* 3C-carborundum in F-43m, Cr at the C position, defect charge +1, 2S = 3, off-center Cr (vacancy-interstitial-like geometry), phonon-carrier scattering not included: r2SCAN + T-matrix and Boltzmann transport (remark: this method missed its lab check on dopants that give free carriers; the defect's scattering is probably a little low; leaves out scattering by the defect's spin or reorientation; may not be converged in the phonon mesh) defect concentration at which κ<sub>latt</sub>(300 K) is 10% below its defect-free value 2.2e+18 cm^-3, defect concentration at which κ<sub>latt</sub>(300 K) is 50% below its defect-free value 3.9e+19 cm^-3
* cubic diamond (carbon), Cu at an interstitial site, defect charge +1, carrier-phonon scattering not included: PBEsol (partly with r2SCAN force constants) + T-matrix and Boltzmann transport (remark: the same calculation in r2SCAN missed its lab check on dopants that give free carriers; may not be converged in the phonon mesh; from a small supercell, whose images affect the defect strongly; rough, as a distortion around the defect is nearly unstable) defect concentration at which κ<sub>latt</sub>(300 K) is 10% below its defect-free value 8.2e+17 cm^-3, defect concentration at which κ<sub>latt</sub>(300 K) is 50% below its defect-free value 1.1e+19 cm^-3
* α-Al2O3 in R-3c, vacancy on Al's site, charge -3, no free-carrier scattering, averaged over directions: PBEsol (partly with r2SCAN force constants) + T-matrix and Boltzmann transport (remark: the same calculation in r2SCAN missed its lab check on dopants that give free carriers; the defect's scattering is probably a little low; the change in the bonds probably reaches beyond the atoms calculated; a lower structure may have been missed; this charge state may not be the stable one) defect concentration at which κ<sub>latt</sub>(300 K) is 10% below its defect-free value 3e+19 cm^-3, defect concentration at which κ<sub>latt</sub>(300 K) is 50% below its defect-free value 5e+20 cm^-3